Computed values

1. ordered Mg0.4Zn0.6O (space group R-3m), uniaxial [11-20] strain of -1%: PET-OMAD-S (machine-learned potential) energy difference ΔE with respect to the unstrained lattice 0.765 meV atom⁻¹, σ (uniaxial, tension positive) -2.581 GPa
2. cubic perovskite lanthanum aluminate, uniaxial [111] strain of -4.5%: SevenNet-l3i5 (machine-learned potential) energy difference ΔE with respect to the unstrained lattice 25.53 meV atom⁻¹, σ (uniaxial, tension positive) -16.63 GPa
3. lime (calcium oxide), biaxially strained by +1% in the (001) plane: PBEsol+D4 energy difference ΔE with respect to the unstrained lattice 2.114 meV atom⁻¹, avg. in-plane stress (+ = tension) 2.479 GPa
4. HfZrNb2O8 (space group Amm2), +1% biaxial strain in the (001) plane: GGA-PBEsol energy difference ΔE with respect to the unstrained lattice 3.753 meV atom⁻¹, avg. in-plane stress (+ = tension) 5.888 GPa
5. O6Pb2SnTi (space group R3m), biaxially strained by -2% in the (0001) plane: GGA-PBE energy difference ΔE with respect to the unstrained lattice 10.33 meV atom⁻¹, avg. in-plane stress (+ = tension) -5.987 GPa
6. SnSi6C7 (space group R3m), +1.2% uniaxial strain along [0001]: GGA-PBEsol energy difference ΔE with respect to the unstrained lattice 2.382 meV atom⁻¹, σ (uniaxial, tension positive) 5.777 GPa
7. HfO2 (space group P42/nmc), +1.6% biaxial strain in the (001) plane: GGA-PBEsol energy difference ΔE with respect to the unstrained lattice 9.875 meV atom⁻¹, avg. in-plane stress (+ = tension) 9.373 GPa
8. 1T-tin diselenide (space group P-3m1), -2.25% uniaxial deformation along [0001], cell otherwise fixed: PBE+D3(BJ) energy difference ΔE with respect to the unstrained lattice 1.459 meV atom⁻¹, σ (uniaxial, tension positive) -0.810 GPa
9. KF (space group Fm-3m), +2.4% biaxial strain in the (001) plane: r²SCAN energy difference ΔE with respect to the unstrained lattice 4.307 meV atom⁻¹, avg. in-plane stress (+ = tension) 1.780 GPa
10. O6RuSr2Ti (space group I4/m), (001) plane strained biaxially by +1.6%, remaining dimensions unchanged: MACE-MPA-0 (machine-learned potential) energy difference ΔE with respect to the unstrained lattice 6.657 meV atom⁻¹, avg. in-plane stress (+ = tension) 5.202 GPa
11. indium(III) iodide (InI3) (space group P2_1/c), biaxially strained by -3% in the (001) plane: PET-MAD-S 1.6+D3(BJ) (machine-learned potential) energy difference ΔE with respect to the unstrained lattice 3.954 meV atom⁻¹, avg. in-plane stress (+ = tension) -0.530 GPa
12. ordered BeZnS0.5Te1.5 (space group Cm), biaxially strained by +3% in the (001) plane: GGA-PBEsol energy difference ΔE with respect to the unstrained lattice 12.57 meV atom⁻¹, avg. in-plane stress (+ = tension) 2.925 GPa
13. gamma-germanium nitride, uniaxial [110] strain of +2%: PET-OMAD-S (machine-learned potential) energy difference ΔE with respect to the unstrained lattice 4.815 meV atom⁻¹, σ (uniaxial, tension positive) 7.755 GPa
14. wurtzite-derived magnesium germanium nitride, biaxially strained by +2% in the (100) plane: PET-MAD-S 1.6 (machine-learned potential) energy difference ΔE with respect to the unstrained lattice 9.066 meV atom⁻¹, avg. in-plane stress (+ = tension) 6.010 GPa
15. MoRu (space group P-6m2), +2.4% biaxial strain in the (0001) plane: PET-OMAD-S (machine-learned potential) energy difference ΔE with respect to the unstrained lattice 22.54 meV atom⁻¹, avg. in-plane stress (+ = tension) 10.22 GPa
16. BaAgAs (space group P63/mmc), +1.5% biaxial strain in the (10-10) plane: GGA-PBEsol energy difference ΔE with respect to the unstrained lattice 3.640 meV atom⁻¹, avg. in-plane stress (+ = tension) 1.430 GPa